Simulation summary

Formula; Symmetry; Case; Functional; Work function [eV]
Sn₃Se₄; C2/m, monoclinic; (100) surface plane, a half-occupied layer of Sn termination above 2 Se; r2SCAN+rVV10; 4.6
ZnTi₂C MAX phase; -; (0001) surface plane, Ti termination above C; r2SCAN meta-GGA; 4.8
ErMgPd; P-62m; (11-20) surface, ending in half a plane of Mg over 2 Mg; r2SCAN meta-GGA; 3.3
CoLaAsN; P4/nmm, tetragonal; (100) surface plane, CoLaAsN termination above CoLaAsN; r2SCAN meta-GGA; 3.1
BaLaZn2Ge2; P-3m1; (0001) surface, ending in ZnGe over La; r2SCAN meta-GGA; 4.3
Mg₂Er Laves phase; -; (101̄1) surface plane, 2 Mg termination above Mg; r2SCAN meta-GGA; 3.6
GaNi₂O₄; Fd3̄m, cubic; (110) surface plane, NiGaO₂ termination above O; r2SCAN meta-GGA; 5.3
BiIn₂Ba₅; I4/mcm, tetragonal; (112) surface plane, Ba termination above 2 Ba; r2SCAN meta-GGA; 2.3